{"compound": "O/Ru(1 ML)/Cd/Ag(111) (ε = -2%)", "method": "the mean of r²SCAN and BEEF-vdW", "O adsorption energy at 1/4 ML [eV]": -3.66, "O adsorption energy from 1/4 to 1/2 ML [eV]": -3.38, "O adsorption energy from 1/2 to 1 ML [eV]": -2.45, "change in work function at 1/4 ML [eV]": 0.17, "upright O vibration at 1/4 ML [cm⁻¹]": 443, "energy of swapping the top two layers under oxygen [eV/atom]": 0.65}
{"compound": "O hopping along Ge(for Si³⁺)-CH2(for O)-Si⁴⁺ at a Si(001)/SiO2 interface, model A (across 1: Si-O-Si 118°)", "method": "PET-MAD (a learned potential)", "formation energy relative to the atom in crystalline Si [eV]": 1.80, "migration barrier [eV]": 1.01}
{"compound": "Ge migration along the Si⁴⁺-O-Si⁴⁺ bridge in amorphous SiO2 (model G, bridge 29, Si-O-Si angle 133°) under +8.0% strain", "method": "HSE06 (VASP, on a learned potential's structure)", "energy change in the hop [eV]": 0.128, "migration barrier [eV]": 1.43}
{"compound": "S hopping along Si¹⁺-Si¹⁺-O at a Si(110)/SiO2 interface, model D (entry 17: Si-Si 2.40 Å, Si-O-Si 128°) at +4.0% strain", "method": "HSE06 (CP2K, on a learned potential's structure, mesh: 2)", "energy change in the hop [eV]": 2.47, "migration barrier [eV]": 3.90}
{"compound": "S for Ge in plane 2 (site 3, with 2 Ge and 2 Si as neighbours) at a contact of amorphous Ti0.50(Si,Ge)0.50 on Si0.5Ge0.5, wide sample 1", "method": "r²SCAN (VASP, relaxed)", "segregation energy from the bulk [eV]": -1.94, "shift of the electron barrier [eV]": -0.213, "volume added by the dopant [Å³]": -1.30}
{"compound": "O_ads on Pt(111) covered with one monolayer of Pd", "method": "the mean of r²SCAN and BEEF-vdW", "O adsorption energy at 1/4 ML [eV]": -1.26, "O adsorption energy from 1/4 to 1/2 ML [eV]": -0.669, "O adsorption energy from 1/2 to 1 ML [eV]": 0.602, "change in work function at 1/4 ML [eV]": 0.60, "upright O vibration at 1/4 ML [cm⁻¹]": 455, "energy of swapping the top two layers under oxygen [eV/atom]": 0.033}
{"compound": "Σ17(410) grain boundary in Cu with C at both interstitial site 2 and the loose substitutional site, and S at the tight substitutional site", "method": "r2SCAN meta-GGA", "segregation energy per defect [eV]": -1.33, "boundary energy [J/m²]": -1.45, "excess volume [Å]": 1.46, "specific resistance [fΩ m²]": 1.237}
{"compound": "silicon diffusion via Si³⁺–Si³⁺–O in model B of the Si(001)/SiO2 interface (entry 2, d(Si–Si) = 2.26 Å, ∠Si–O–Si = 125°)", "method": "PET-MAD (a learned potential)", "formation energy relative to the atom in crystalline Si [eV]": 4.08, "migration barrier [eV]": 0.351}
{"compound": "Σ13(510) CSL boundary in Cu containing a roomy-site monovacancy and decorated with C in interstitial void 2", "method": "PET-MAD (a learned potential)", "segregation energy per defect [eV]": -0.132, "boundary energy [J/m²]": 1.38, "excess volume [Å]": 0.745}
{"compound": "Σ3(111) grain boundary in Mo with O in hole 1 and S in hole 3 and its roomy atom taken out and S for its tight atom", "method": "PET-MAD (a learned potential)", "segregation energy per defect [eV]": -1.74, "boundary energy [J/m²]": -2.21, "excess volume [Å]": 2.56}
{"compound": "oxygen adsorbed on W(110) after dosing 50 L O2 at 350 K", "method": "kinetic Monte Carlo on the mean of r²SCAN and BEEF-vdW", "oxygen coverage [ML]": 0.89}
{"compound": "P impurity occupying Si site 3 in atomic plane 2 of an amorphous Ti0.50(Si,Ge)0.50 contact to Si0.5Ge0.5 (sample 2, neighbouring atoms: 1 Ti, 2 Ge and 2 Si)", "method": "PET-MAD (a learned potential, unrelaxed)", "segregation energy from the bulk [eV]": -0.237}
{"compound": "selenium replacing silicon at site 2 (surrounded by 2 Ti and 3 Si) in atomic plane 2 of sample 14 of an amorphous Ti0.50Si0.50 contact on silicon", "method": "a tunnelling model on HSE06+SOC", "log10 of the contact resistivity in Ω cm²": -8.79}
{"compound": "2-fold supercell of a Σ5(310) boundary in copper with C occupying interstice 1 and O replacing the loosely packed host atom", "method": "PET-MAD (a learned potential)", "segregation energy per defect [eV]": -0.485, "boundary energy [J/m²]": 0.565, "excess volume [Å]": 0.824}
{"compound": "Sb hop across Si-O-Si unit no. 14 (130°), along Si(IV)-O-Si(IV), in SiO2 glass (model A)", "method": "PET-MAD (a learned potential)", "formation energy relative to the atom in crystalline Si [eV]": 3.08, "energy change in the hop [eV]": -0.207}
{"compound": "C-doped a-Ni0.50Si0.50/Si contact (sample 3, dopant on Si site 3 in the film, coordination 3 Ni + 2 Si)", "method": "r²SCAN (VASP, relaxed)", "segregation energy from the bulk [eV]": 0.955, "shift of the electron barrier [eV]": 0.0065, "volume added by the dopant [Å³]": -15.3}
{"compound": "C in a void of the film (site 1, with no as neighbours) at a contact of amorphous Ti0.33Si0.67 on Si, sample 4", "method": "r2SCAN meta-GGA", "volume added by the dopant [Å³]": -4.27, "energy left once the dopant is taken out [eV]": 0.00065, "volume change left once the dopant is taken out, in size [Å³]": 0.14}
{"compound": "AlH insertion into H3SiH2Si-OH", "method": "CCSD(T) (PySCF, jul-cc-pV(D+d)Z)", "binding energy of the complex [kJ/mol]": 41.02, "insertion barrier [kJ/mol]": -3.12, "reaction energy [kJ/mol]": -176.12}
{"compound": "a-Ti0.50(Si,Ge)0.50/Si0.5Ge0.5 (contact sample 2, dopant: Ga on Ge, plane 4, site 3, NN: 1 Ge, 3 Si)", "method": "r²SCAN (VASP, relaxed)", "segregation energy from the bulk [eV]": -0.391, "shift of the electron barrier [eV]": 0.565, "volume added by the dopant [Å³]": -4.47}
{"compound": "atomic oxygen on a +0.8% strained Na(110) surface", "method": "PET-MAD (a learned potential)", "O adsorption energy at 1/4 ML [eV]": -4.14, "O adsorption energy from 1/4 to 1/2 ML [eV]": -4.21, "O adsorption energy from 1/2 to 1 ML [eV]": -4.33, "upright O vibration at 1/4 ML [cm⁻¹]": 258}
{"compound": "atomic oxygen on a +6.5% strained Ag(111) surface", "method": "the mean of r²SCAN and BEEF-vdW", "O adsorption energy at 1/4 ML [eV]": -0.73, "change in work function at 1/4 ML [eV]": 1, "energy of swapping the top two layers under oxygen [eV/atom]": 0.00}
{"compound": "indium replacing silicon at site 4 (surrounded by 1 Zr and 4 Si) in atomic plane 2 of sample 3 of an amorphous Zr0.50Si0.50 contact on silicon", "method": "a tunnelling model on r²SCAN (VASP, relaxed, spin orbit: False)", "log10 of the contact resistivity in Ω cm²": -8.95}
{"compound": "P migration along Si³⁺–O–Si³⁺ at the Si(111)/SiO2 interface under +6.0% strain (model A, across site 36, Si–O–Si angle 152°)", "method": "PET-MAD (a learned potential)", "energy change in the hop [eV]": -0.149, "migration barrier [eV]": 1.64}
{"compound": "Si0.5Ge0.5 contacted by an amorphous Ti0.50(Si,Ge)0.50 film incorporating arsenic on silicon site 8 (adjacent to 3 Ti, 1 Ge and 1 Si, sample 7)", "method": "a tunnelling model on HSE06+SOC", "log10 of the contact resistivity in Ω cm²": -8.89}
{"compound": "B-for-Si substitution at plane 3, site 1 (4-fold coordinated by Si) in a-Ti0.50Si0.50-on-Si contact sample 11", "method": "HSE06+SOC", "segregation energy from the bulk [eV]": -0.99, "shift of the electron barrier [eV]": 0.359}
{"compound": "Si hopping along O-Si⁴⁺-NH(for O) at a rough Si(001)/SiO2 interface (around 32: Si-O-Si 163° and 128°) at +3.9% strain with charge +2", "method": "PET-MAD (a learned potential)", "formation energy relative to the atom in crystalline Si and a host with the same charge [eV]": 3.63, "energy change in the hop [eV]": -1.15}
{"compound": "P-for-Si substitution at plane 1, site 1 (4-fold coordinated by Si) in a-Zr0.50Si0.50-on-Si contact sample 3", "method": "a tunnelling model on r²SCAN (VASP, relaxed)", "log10 of the contact resistivity in Ω cm²": -9.38}
{"compound": "CHCl insertion into H3C-GeH3", "method": "ωB97M-V (Psi4, def2-TZVPD, basis: jun-cc-pV(T+d)Z)", "insertion barrier [kJ/mol]": 37.96, "reaction energy [kJ/mol]": -350.35, "singlet-triplet gap of the attacker [kJ/mol]": 30.07}
{"compound": "N hopping along Si²⁺-S(for O)-Si³⁺ at a rough Si(001)/SiO2 interface (across 31: Si-O-Si 172°)", "method": "PET-MAD (a learned potential)", "formation energy relative to the atom in crystalline Si [eV]": 0.909, "migration barrier [eV]": 0.255}
{"compound": "indium replacing silicon at site 4 (surrounded by 1 Ti and 4 Si) in atomic plane 3 of sample 9 of an amorphous Ti0.50Si0.50 contact on silicon", "method": "a tunnelling model on r²SCAN (VASP, relaxed, spin orbit: False)", "log10 of the contact resistivity in Ω cm²": -9.02}
{"compound": "Al-for-Si substitution at plane 3, site 1 (4-fold coordinated by Si) in a-Ti0.50Si0.50-on-Si contact sample 14", "method": "r²SCAN (VASP, relaxed)", "segregation energy from the bulk [eV]": -1.43, "shift of the electron barrier [eV]": 0.418, "volume added by the dopant [Å³]": 6.10}
{"compound": "(31-40)-plane grain boundary in elemental Ru", "method": "LDA (SIESTA, unrelaxed, basis: double-ζ polarised)", "specific resistance [fΩ m²]": 0.6671}